DFT results

When silver gallium telluride (P-4m2) is calculated with r2SCAN, the lattice constant a is 4.332 Å and the lattice constant c is 6.548 Å.